DFT results

Boltzmann transport with scattering in proportion to the density of states (r2SCAN's bands fitted to HSE06's, with spin-orbit coupling) run on Y2SiCl2 [P-3m1], temperature: 300, bands: hse06 finished: thermopower of the undoped material at 300 K with DOS-proportional scattering = -469 μV/K